We ran PBE on YGaAl2O6 (R32) (R3 order with 75% unlike pairs) and found that its total energy minus that of the R3 configuration in which 100% of pairs are unlike is 11.60 meV per atom.